Simulation summary

Compound  Space group  Case  Theory  Result
ordered Mg$_{0.75}$Zn$_{0.25}$O  I4/mmm  +3.6% biaxial strain parallel to (001)  PET-OMAD-S+D3(BJ) (machine-learned potential)  energy relative to the unstrained cell 21.79 meV/atom; mean in-plane stress, positive in tension 9.521 GPa
CaZn2P2  P-3m1  -3% uniaxial strain along [0001]  PET-OMat-S (machine-learned potential)  energy relative to the unstrained cell 6.086 meV/atom; uniaxial stress, positive in tension -3.268 GPa
zincblende aluminum phosphide  -  +1.2% biaxial strain parallel to (001)  PET-MAD-S 1.6 (machine-learned potential)  energy relative to the unstrained cell 2.264 meV/atom; mean in-plane stress, positive in tension 1.445 GPa
MgGeN$_2$ (magnesium germanium nitride)  R$\bar{3}$m  biaxially strained by +3% in the (0001) plane, cell otherwise fixed  PET-MAD-S 1.6+D3(BJ) (machine-learned potential)  energy relative to the unstrained cell 30.08 meV/atom; mean in-plane stress, positive in tension 16.13 GPa
Ca$_3$BN$_3$  P4/mmm  -3.6% biaxial strain parallel to (001)  DFT-PBE  energy relative to the unstrained cell 22.39 meV/atom; mean in-plane stress, positive in tension -7.118 GPa
α-magnesium  -  +1.5% biaxial strain parallel to (10$\bar{1}$0)  EAM (force field)  energy relative to the unstrained cell 2.203 meV/atom; mean in-plane stress, positive in tension 1.019 GPa
zincblende zinc selenide  -  -1% biaxial strain parallel to (111)  LAK  energy relative to the unstrained cell 2.625 meV/atom; mean in-plane stress, positive in tension -1.444 GPa
c-boron nitride  -  uniaxial strain ε = +2.4% along [001]  PET-OMat-S (machine-learned potential)  energy relative to the unstrained cell 6.990 meV/atom; uniaxial stress, positive in tension 16.24 GPa
Ge$_5$Si  P3m1  +1.5% biaxial strain parallel to (11$\bar{2}$0)  Tersoff (force field)  energy relative to the unstrained cell 5.460 meV/atom; mean in-plane stress, positive in tension 2.565 GPa
gallium antimonide-I  -  biaxially strained by -3.6% in the (001) plane, cell otherwise fixed  DFT-PBE  energy relative to the unstrained cell 27.34 meV/atom; mean in-plane stress, positive in tension -4.397 GPa
ScAlN2  P-4m2  -0.8% biaxial strain in the (001) plane  PET-MAD-S 1.6+D3(BJ) (machine-learned potential)  energy relative to the unstrained cell 0.941 meV/atom; mean in-plane stress, positive in tension -1.564 GPa
rutile tin dioxide  P4$_2$/mnm  -4.5% biaxial strain parallel to (001)  DFT (LDA)  energy relative to the unstrained cell 51.27 meV/atom; mean in-plane stress, positive in tension -16.38 GPa
cubic aluminum arsenide  -  uniaxial strain ε = +3% along [001]  DFT (LDA)  energy relative to the unstrained cell 5.005 meV/atom; uniaxial stress, positive in tension 2.476 GPa
cubic gallium arsenide  -  biaxially strained by -4.5% in the (001) plane, cell otherwise fixed  PBE+D4  energy relative to the unstrained cell 51.26 meV/atom; mean in-plane stress, positive in tension -8.874 GPa
3R-calcium disilicide  -  uniaxial strain ε = -2.4% along [11$\bar{2}$0]  PET-OMat-S (machine-learned potential)  energy relative to the unstrained cell 4.704 meV/atom; uniaxial stress, positive in tension -2.837 GPa
InGaAlN3  P3m1  -2.4% biaxial strain in the (0001) plane, other dimensions held  LAK  energy relative to the unstrained cell 19.54 meV/atom; mean in-plane stress, positive in tension -10.45 GPa
ordered Sn$_{0.25}$Si$_{0.75}$  P3m1  -1% biaxial strain parallel to (0001)  GFN1-xTB (tight binding)  energy relative to the unstrained cell 2.176 meV/atom; mean in-plane stress, positive in tension -1.492 GPa
GaBP2  P3m1  +2.4% biaxial strain in the (0001) plane  PET-OMat-S (machine-learned potential)  energy relative to the unstrained cell 12.05 meV/atom; mean in-plane stress, positive in tension 4.839 GPa
cubic boron arsenide  -  uniaxial strain ∥ [111]: +4.5%, transverse dimensions constant  MACE-MPA-0 (machine-learned potential)  energy relative to the unstrained cell 26.14 meV/atom; uniaxial stress, positive in tension 12.89 GPa
PbTiO3  P4mm  +2.25% biaxial strain in the (001) plane  DFT-PBEsol  energy relative to the unstrained cell 7.023 meV/atom; mean in-plane stress, positive in tension 4.411 GPa
ordered In$_{0.5}$Al$_{0.5}$P  P3m1  +1.6% biaxial strain parallel to (0001)  GFN1-xTB (tight binding)  energy relative to the unstrained cell 4.968 meV/atom; mean in-plane stress, positive in tension 2.086 GPa
wurtzite indium nitride  -  +3% biaxial strain parallel to (0001)  PET-OMAD-S (machine-learned potential)  energy relative to the unstrained cell 20.06 meV/atom; mean in-plane stress, positive in tension 6.626 GPa
B3 zinc oxide  -  uniaxial strain ε = -1.2% along [110]  Tersoff (force field)  energy relative to the unstrained cell 0.894 meV/atom; uniaxial stress, positive in tension -2.174 GPa
hexagonal lanthanum chloride  -  -3% biaxial strain parallel to (0001)  DFT-PBEsol  energy relative to the unstrained cell 7.457 meV/atom; mean in-plane stress, positive in tension -1.470 GPa
HfSiC$_2$  P$\bar{4}$m2  +0.75% biaxial strain parallel to (001)  LAK  energy relative to the unstrained cell 1.239 meV/atom; mean in-plane stress, positive in tension 2.093 GPa
3C-silicon carbide  -  -1.2% biaxial strain parallel to (001)  MEAM (force field)  energy relative to the unstrained cell 4.121 meV/atom; mean in-plane stress, positive in tension -5.380 GPa
antifluorite lithium oxide  -  +2.4% biaxial strain parallel to (111)  PET-OMat-S (machine-learned potential)  energy relative to the unstrained cell 5.126 meV/atom; mean in-plane stress, positive in tension 3.967 GPa
fluorite cerium dioxide  -  +0.75% biaxial strain parallel to (001)  DFT-PBEsol  energy relative to the unstrained cell 1.566 meV/atom; mean in-plane stress, positive in tension 2.936 GPa
rhombohedral potassium niobate  R3m  uniaxial strain ε = +1% along [0001]  PET-OMAD-S (machine-learned potential)  energy relative to the unstrained cell 0.787 meV/atom; uniaxial stress, positive in tension 1.931 GPa
Al$_2$InP$_2$As  I$\bar{4}$m2  +1.5% biaxial strain parallel to (001)  revTPSS  energy relative to the unstrained cell 3.145 meV/atom; mean in-plane stress, positive in tension 1.508 GPa
α-beryllium sulfate  -  -1.2% biaxial strain parallel to (001)  PET-MAD-S 1.6 (machine-learned potential)  energy relative to the unstrained cell 0.516 meV/atom; mean in-plane stress, positive in tension -0.599 GPa
GaBAs$_2$  R3m  -0.75% biaxial strain parallel to (0001)  LAK  energy relative to the unstrained cell 1.393 meV/atom; mean in-plane stress, positive in tension -1.606 GPa